Computed values

## 2H-WTe2 (space group P63/mmc)
r2SCAN + SOC results
remark: The undoped crystal's own electrons and holes change the coefficient by 10 μV/K or more up to 10¹⁹ per cm³ at 900 K, and the second set's often at heavier doping and lower temperature too. Those values hang on the gap, and on giving electrons and holes the same relaxation time. r2SCAN usually makes a gap too narrow. HSE06 gives these bands a gap of 0.98 eV
a-axis Seebeck coefficient α$_{a}$ (undoped, T = 600 K): -39 μV/K
a-axis Seebeck coefficient α$_{a}$ (undoped, T = 900 K): -77 μV/K
Seebeck coefficient along c at zero doping and T = 600 K: -574 μV/K
Seebeck coefficient along c at zero doping and T = 900 K: -361 μV/K

## Hg2ZnO3 (space group Cmc21)
r2SCAN + SOC results
remark: The undoped crystal's own electrons and holes change the coefficient by 10 μV/K or more up to 10²⁰ per cm³ at 300 K, up to 10²⁰ at 600 K and up to 10²¹ at 900 K, and the second set's often at heavier doping and lower temperature too. Those values, of which some even have their sign reversed, hang on the gap, and on giving electrons and holes the same relaxation time. r2SCAN usually makes a gap too narrow. HSE06 gives these bands a gap of 0.08 eV
undoped Seebeck coefficient at 300 K: -52 μV/K
undoped Seebeck coefficient at 600 K: -61 μV/K
undoped Seebeck coefficient at 900 K: -57 μV/K

## CsMo$_{3}$Se$_{3}$ (space group P6$_{3}$/m)
r2SCAN + SOC results
remark: The undoped crystal's own electrons and holes change the coefficient by 10 μV/K or more up to 10²⁰ per cm³ at 300 K, up to 10²⁰ at 600 K and up to 10²⁰ at 900 K, and the second set's often at heavier doping and lower temperature too. Those values, of which some even have their sign reversed, hang on the gap, and on giving electrons and holes the same relaxation time. r2SCAN usually makes a gap too narrow. HSE06 gives these bands a gap of 0.02 eV
undoped Seebeck coefficient at 300 K: -1 μV/K
undoped Seebeck coefficient at 600 K: -2 μV/K
undoped Seebeck coefficient at 900 K: -7 μV/K

## Y$_{2}$CuInS$_{4}$ (space group Cmcm)
r2SCAN + SOC results
remark: The undoped crystal's own electrons and holes change the coefficient by 10 μV/K or more up to 10¹⁸ per cm³ at 900 K, and the second set's often at heavier doping and lower temperature too. Those values hang on the gap, and on giving electrons and holes the same relaxation time. r2SCAN usually makes a gap too narrow. HSE06 gives these bands a gap of 1.35 eV
a-axis Seebeck coefficient α$_{a}$ (undoped, T = 600 K): -337 μV/K
a-axis Seebeck coefficient α$_{a}$ (undoped, T = 900 K): -276 μV/K
thermoelectric power of the undoped crystal parallel to the b axis at 600 K: 166 μV/K
thermoelectric power of the undoped crystal parallel to the b axis at 900 K: 62 μV/K
Seebeck coefficient along c at zero doping and T = 600 K: 506 μV/K
Seebeck coefficient along c at zero doping and T = 900 K: 439 μV/K